Calculated properties

Li₂SrIr (R3̄m); DFT (r2SCAN); density 6.16 g/cc; atomisation energy per atom 3.00 eV per atom; total DOS at the Fermi energy 0.47 per eV per atom